We ran r²SCAN on a C substitutional on N (next to 4 Hf and 2 Zr) in tetragonal HfZr2N3 [#139] (16.7% C substitution) and found that its lattice constant a is 3.240 angstrom, its c-axis lattice parameter is 13.76 angstrom, its average of the 6 shortest interatomic distances from the doping site is 2.291 angstrom and its relative change in volume per atom is 1.200 %.